Simulation summary

Within r²SCAN, Li2PbSiO4 [Pmn2_1, orthorhombic] is found to have a max. k_t² of 4.6 %, a maximum longitudinal piezoelectric strain coefficient of 5.1 pC/N, a maximum longitudinal piezoelectric stress coefficient of 0.84 C/m², a maximum effective transverse piezoelectric coefficient e31,f of 0.33 C/m², a maximum longitudinal piezoelectric voltage coefficient of 47.0 mV m/N and a (e31,f²/ε)_max of 0.9 GPa.
Within r²SCAN, LiTbCr2O8 [P-4n2, tetragonal] is found to have a max. k_t² of 0.0 %, a maximum longitudinal piezoelectric strain coefficient of 0.1 pC/N, a maximum longitudinal piezoelectric stress coefficient of 0.01 C/m², a maximum effective transverse piezoelectric coefficient e31,f of 0.06 C/m², a maximum longitudinal piezoelectric voltage coefficient of 1.2 mV m/N and a (e31,f²/ε)_max of 0.0 GPa.
Within r2SCAN+rVV10, Na2LiPS4 [I-42m, tetragonal] is found to have a max. k_t² of 12.7 %, a maximum longitudinal piezoelectric strain coefficient of 34.5 pC/N, a maximum longitudinal piezoelectric stress coefficient of 0.81 C/m², a maximum effective transverse piezoelectric coefficient e31,f of 1.02 C/m², a maximum longitudinal piezoelectric voltage coefficient of 254.4 mV m/N and a (e31,f²/ε)_max of 9.2 GPa.
Na2S4O6·2H2O [C2] was studied in r²SCAN, where its max. k_t² equals 4.7 %, its maximum longitudinal piezoelectric stress coefficient equals 0.28 C/m², its maximum effective transverse piezoelectric coefficient e31,f equals 0.22 C/m², its (e31,f²/ε)_max equals 0.9 GPa and its dh equals 5.4 pC/N.
Within r²SCAN, ordered Cs0.2Li0.8Br0.2Cl0.8 [Amm2, orthorhombic] is found to have a max. k_t² of 9.1 %, a maximum longitudinal piezoelectric strain coefficient of 21.4 pC/N, a maximum longitudinal piezoelectric stress coefficient of 0.40 C/m², a maximum effective transverse piezoelectric coefficient e31,f of 0.35 C/m², a maximum longitudinal piezoelectric voltage coefficient of 355.3 mV m/N and a (e31,f²/ε)_max of 2.2 GPa.
Within r²SCAN, Dy3GaO6 [Cmc21] is found to have a max. k_t² of 0.4 %, a maximum longitudinal piezoelectric strain coefficient of 2.6 pC/N, a maximum longitudinal piezoelectric stress coefficient of 0.32 C/m², a maximum effective transverse piezoelectric coefficient e31,f of 0.39 C/m², a maximum longitudinal piezoelectric voltage coefficient of 21.4 mV m/N and a (e31,f²/ε)_max of 1.3 GPa.
Within r2SCAN+rVV10, Li2SiS3 [Cmc2_1, orthorhombic] is found to have a max. k_t² of 1.8 %, a maximum longitudinal piezoelectric strain coefficient of 7.0 pC/N, a maximum longitudinal piezoelectric stress coefficient of 0.30 C/m², a maximum effective transverse piezoelectric coefficient e31,f of 0.33 C/m², a maximum longitudinal piezoelectric voltage coefficient of 100.4 mV m/N and a (e31,f²/ε)_max of 1.6 GPa.
Within r2SCAN+rVV10, ordered Ba0.5Sr0.5MgS2 [Cm, monoclinic] is found to have a max. k_t² of 1.3 %, a maximum longitudinal piezoelectric strain coefficient of 20.8 pC/N, a maximum longitudinal piezoelectric stress coefficient of 0.29 C/m², a maximum effective transverse piezoelectric coefficient e31,f of 0.67 C/m², a maximum longitudinal piezoelectric voltage coefficient of 179.3 mV m/N and a (e31,f²/ε)_max of 3.4 GPa.
Na3SCl [P63mc] was studied in r2SCAN+rVV10, where its max. k_t² equals 11.6 %, its maximum longitudinal piezoelectric strain coefficient equals 20.7 pC/N, its maximum longitudinal piezoelectric stress coefficient equals 0.41 C/m², its maximum longitudinal piezoelectric voltage coefficient equals 380.9 mV m/N, its dh equals 9.0 pC/N and its maximum shear piezoelectric coefficient equals 22.5 pC/N.
Within r²SCAN, Na2TlAgF6 [R3, rhombohedral] is found to have a max. k_t² of 4.4 %, a maximum longitudinal piezoelectric strain coefficient of 7.3 pC/N, a maximum longitudinal piezoelectric stress coefficient of 0.37 C/m², a maximum effective transverse piezoelectric coefficient e31,f of 0.17 C/m², a maximum longitudinal piezoelectric voltage coefficient of 112.1 mV m/N and a (e31,f²/ε)_max of 0.5 GPa.
TbBS3 [Pna2_1, orthorhombic] was studied in r²SCAN, where its max. k_t² equals 0.8 %, its maximum longitudinal piezoelectric strain coefficient equals 2.9 pC/N, its maximum longitudinal piezoelectric stress coefficient equals 0.32 C/m², its maximum effective transverse piezoelectric coefficient e31,f equals 0.25 C/m², its maximum longitudinal piezoelectric voltage coefficient equals 26.3 mV m/N and its (e31,f²/ε)_max equals 0.6 GPa.
Within r²SCAN, Rb4Ta3SbO12 [Pm, monoclinic] is found to have a max. k_t² of 30.8 %, a maximum longitudinal piezoelectric strain coefficient of 42.8 pC/N, a maximum longitudinal piezoelectric stress coefficient of 8.79 C/m², a maximum effective transverse piezoelectric coefficient e31,f of 6.38 C/m², a maximum longitudinal piezoelectric voltage coefficient of 49.4 mV m/N and a (e31,f²/ε)_max of 46.2 GPa.
Na6ZrO5 [I4mm, tetragonal] was studied in r²SCAN, where its max. k_t² equals 4.4 %, its maximum longitudinal piezoelectric strain coefficient equals 6.6 pC/N, its maximum longitudinal piezoelectric stress coefficient equals 0.56 C/m², its maximum effective transverse piezoelectric coefficient e31,f equals 0.16 C/m², its maximum longitudinal piezoelectric voltage coefficient equals 91.2 mV m/N and its (e31,f²/ε)_max equals 0.4 GPa.
Within r²SCAN, Rb2Be2Si2O7 [Pnn2, orthorhombic] is found to have a max. k_t² of 0.0 %, a maximum longitudinal piezoelectric stress coefficient of 0.05 C/m², a maximum effective transverse piezoelectric coefficient e31,f of 0.05 C/m², a (e31,f²/ε)_max of 0.0 GPa, a dh of 1.0 pC/N and a lowest eigenvalue of the piezoelectric strain tensor d_3jk (field along polar axis 3) of 0.0 pC/N.
Li2PO2N [Cmc21] was studied in r²SCAN, where its max. k_t² equals 4.9 %, its maximum longitudinal piezoelectric strain coefficient equals 5.0 pC/N, its maximum longitudinal piezoelectric stress coefficient equals 0.90 C/m², its maximum longitudinal piezoelectric voltage coefficient equals 66.5 mV m/N, its dh equals 0.4 pC/N and its maximum shear piezoelectric coefficient equals 6.6 pC/N.
KSrF3 [R3c, rhombohedral] was studied in r²SCAN, where its max. k_t² equals 0.2 %, its maximum longitudinal piezoelectric strain coefficient equals 6.0 pC/N, its maximum longitudinal piezoelectric stress coefficient equals 0.07 C/m², its maximum longitudinal piezoelectric voltage coefficient equals 101.4 mV m/N, its dh equals 0.2 pC/N and its maximum shear piezoelectric coefficient equals 6.7 pC/N.
BaCaOsH6 [F-43m] was studied in r²SCAN, where its max. k_t² equals 11.8 %, its maximum longitudinal piezoelectric strain coefficient equals 37.5 pC/N, its maximum longitudinal piezoelectric stress coefficient equals 1.07 C/m², its maximum longitudinal piezoelectric voltage coefficient equals 207.0 mV m/N, its dh equals 0.0 pC/N and its maximum shear piezoelectric coefficient equals 64.9 pC/N.
ferroelectric lithium tantalate was studied in r²SCAN, where its max. k_t² equals 14.3 %, its maximum longitudinal piezoelectric strain coefficient equals 17.6 pC/N, its maximum longitudinal piezoelectric stress coefficient equals 3.78 C/m², its maximum effective transverse piezoelectric coefficient e31,f equals 2.83 C/m², its maximum longitudinal piezoelectric voltage coefficient equals 41.2 mV m/N and its (e31,f²/ε)_max equals 22.7 GPa.
Within r²SCAN, CaInF3 [R3m, rhombohedral] is found to have a max. k_t² of 23.7 %, a maximum longitudinal piezoelectric strain coefficient of 55.9 pC/N, a maximum longitudinal piezoelectric stress coefficient of 0.96 C/m², a maximum effective transverse piezoelectric coefficient e31,f of 1.09 C/m², a maximum longitudinal piezoelectric voltage coefficient of 365.5 mV m/N and a (e31,f²/ε)_max of 9.7 GPa.
TiPN3 [Pmc2_1, orthorhombic] was studied in r²SCAN, where its max. k_t² equals 4.7 %, its maximum longitudinal piezoelectric strain coefficient equals 10.1 pC/N, its maximum longitudinal piezoelectric stress coefficient equals 1.91 C/m², its maximum effective transverse piezoelectric coefficient e31,f equals 1.17 C/m², its maximum longitudinal piezoelectric voltage coefficient equals 39.3 mV m/N and its (e31,f²/ε)_max equals 5.0 GPa.
KBH4 [R3m] was studied in r²SCAN, where its max. k_t² equals 10.8 %, its maximum longitudinal piezoelectric stress coefficient equals 0.26 C/m², its maximum effective transverse piezoelectric coefficient e31,f equals 0.25 C/m², its (e31,f²/ε)_max equals 1.7 GPa, its dh equals 3.0 pC/N and its lowest eigenvalue of the piezoelectric strain tensor d_3jk (field along polar axis 3) equals -14.1 pC/N.
sodium rhodanide (NaSCN) [Pmn2_1, orthorhombic] was studied in r²SCAN, where its max. k_t² equals 1.8 %, its maximum longitudinal piezoelectric strain coefficient equals 6.2 pC/N, its maximum longitudinal piezoelectric stress coefficient equals 0.18 C/m², its maximum effective transverse piezoelectric coefficient e31,f equals 0.18 C/m², its maximum longitudinal piezoelectric voltage coefficient equals 130.4 mV m/N and its (e31,f²/ε)_max equals 0.7 GPa.
Within r²SCAN, RbLiSiO3 [Cc, monoclinic] is found to have a max. k_t² of 0.9 %, a maximum longitudinal piezoelectric strain coefficient of 13.1 pC/N, a maximum longitudinal piezoelectric stress coefficient of 0.24 C/m², a maximum effective transverse piezoelectric coefficient e31,f of 0.65 C/m², a maximum longitudinal piezoelectric voltage coefficient of 197.4 mV m/N and a (e31,f²/ε)_max of 7.3 GPa.
CaGaAlS4 [I-4] was studied in r²SCAN, where its max. k_t² equals 7.8 %, its maximum longitudinal piezoelectric strain coefficient equals 21.3 pC/N, its maximum longitudinal piezoelectric stress coefficient equals 0.66 C/m², its maximum effective transverse piezoelectric coefficient e31,f equals 1.17 C/m², its maximum longitudinal piezoelectric voltage coefficient equals 192.3 mV m/N and its (e31,f²/ε)_max equals 13.1 GPa.
Within r2SCAN+rVV10, Cs2TeS2 [Cmc2_1, orthorhombic] is found to have a max. k_t² of 6.8 %, a maximum longitudinal piezoelectric strain coefficient of 14.7 pC/N, a maximum longitudinal piezoelectric stress coefficient of 0.41 C/m², a maximum effective transverse piezoelectric coefficient e31,f of 0.17 C/m², a maximum longitudinal piezoelectric voltage coefficient of 177.7 mV m/N and a (e31,f²/ε)_max of 0.4 GPa.
Ac3AlS6 [Cmc2_1, orthorhombic] was studied in r²SCAN, where its max. k_t² equals 0.3 %, its maximum longitudinal piezoelectric strain coefficient equals 2.4 pC/N, its maximum longitudinal piezoelectric stress coefficient equals 0.17 C/m², its maximum effective transverse piezoelectric coefficient e31,f equals 0.17 C/m², its maximum longitudinal piezoelectric voltage coefficient equals 22.7 mV m/N and its (e31,f²/ε)_max equals 0.3 GPa.
B2O3 [Fdd2] was studied in r²SCAN, where its max. k_t² equals 0.5 %, its maximum longitudinal piezoelectric strain coefficient equals 2.4 pC/N, its maximum longitudinal piezoelectric stress coefficient equals 0.20 C/m², its maximum effective transverse piezoelectric coefficient e31,f equals 0.24 C/m², its maximum longitudinal piezoelectric voltage coefficient equals 61.0 mV m/N and its (e31,f²/ε)_max equals 1.6 GPa.
Within r²SCAN, Be(OH)F [Cc, monoclinic] is found to have a max. k_t² of 15.3 % and a maximum longitudinal piezoelectric stress coefficient of 0.62 C/m².
Within r²SCAN, NaVF6 [P312] is found to have a max. k_t² of 0.0 %, a maximum longitudinal piezoelectric stress coefficient of 0.02 C/m², a maximum effective transverse piezoelectric coefficient e31,f of 0.25 C/m², a (e31,f²/ε)_max of 1.5 GPa and a dh of 0.0 pC/N.
wurtzite MgS [P63mc] was studied in r²SCAN, where its max. k_t² equals 6.7 %, its maximum longitudinal piezoelectric strain coefficient equals 12.4 pC/N, its maximum longitudinal piezoelectric stress coefficient equals 0.61 C/m², its maximum effective transverse piezoelectric coefficient e31,f equals 0.55 C/m², its maximum longitudinal piezoelectric voltage coefficient equals 178.0 mV m/N and its (e31,f²/ε)_max equals 4.8 GPa.
K2TeS2 [Cmc2_1, orthorhombic] was studied in r2SCAN+rVV10, where its max. k_t² equals 13.5 %, its maximum longitudinal piezoelectric strain coefficient equals 20.2 pC/N, its maximum longitudinal piezoelectric stress coefficient equals 0.83 C/m², its maximum longitudinal piezoelectric voltage coefficient equals 167.3 mV m/N, its dh equals 21.4 pC/N and its maximum shear piezoelectric coefficient equals 34.3 pC/N.
Within r²SCAN, Pr4O5Se [Cm, monoclinic] is found to have a max. k_t² of 65.9 %, a maximum longitudinal piezoelectric stress coefficient of 4.31 C/m², a maximum effective transverse piezoelectric coefficient e31,f of 3.59 C/m², a (e31,f²/ε)_max of 25.7 GPa, a dh of 112.1 pC/N and a max. thickness-shear k² of 24.8 %.